* hexagonal BaMg<sub>6</sub>Ga<sub>4</sub> in P-6m2, neutral V<sub>Ga</sub> (8-fold site), 33-atom cell, from the pure elements: PET-MAD-S 1.6 (machine-learned potential) defect formation enthalpy ΔH<sub>f</sub> 1.32 eV
* Sc4GeTe4 in C2/m, (110) surface, 3.8 Å film: DFT-r2SCAN CBM depth below vacuum 4.17 eV
* monoclinic WPt<sub>2</sub>Ni<sub>2</sub> in C2/m, (100) face, 9.0 Å film: HSEsol N(E) within ~0.2 eV of E<sub>F</sub> 0.550 states/eV per atom
* trigonal Zr<sub>6</sub>CO<sub>2</sub> in P-31m: r2SCAN+rVV10 N(E) within ~0.2 eV of E<sub>F</sub> 0.780 states/eV per atom
* orthorhombic Nb<sub>3</sub>C in Pmmn: PET-MAD-S 1.6 (machine-learned potential) E<sub>f</sub> -0.38 eV/atom
* trigonal Hf<sub>3</sub>VAl<sub>2</sub>C<sub>2</sub> in P3m1, neutral Va<sub>V</sub>, 32-atom cell: vdW-DF-cx N(E) within ~0.4 eV of E<sub>F</sub> 0.424 states/eV per atom
* cubic Ba<sub>2</sub>ScAsO<sub>6</sub> in Fm-3m, P<sub>As</sub>, 1 in 4: DFT-r2SCAN computed width of the largest electronic gap close to E<sub>F</sub> 3.227 eV, computed E<sub>gap</sub> (HOMO-LUMO) 3.227 eV
* monoclinic Sc<sub>2</sub>InN<sub>3</sub> in P2/m, Hg<sub>In</sub>, 1 in 4: DFT-HSE06 (remark: doubtful: it includes the strain energy of another functional's geometry) substitution energy E<sub>sub</sub> 3.57 eV
* cubic WCr<sub>4</sub>Al in F-43m, neutral He<sub>i</sub>, 24-atom cell, from the pure elements: DFT-r2SCAN defect formation enthalpy ΔH<sub>f</sub> 5.11 eV
* cubic Ta<sub>3</sub>NbRu<sub>12</sub> in Im-3m: DFT-HSE06 E<sub>f</sub> -0.23 eV/atom
* ScZr4In in Cmmm, (010) surface, 14.1 Å film: r2SCAN+SOC N(E) within ~0.2 eV of E<sub>F</sub> 1.498 states/eV per atom
* Ti4C2SnPb in P2/m: DFT-HSE06 compression modulus 137 GPa